1. CGeSiSn (P3m1), arsenic substituting for tin (As_Sn), sublattice concentration 1/9: DFT (PBEsol) density of states within about 0.4 eV of the Fermi level 0.142 states/eV per atom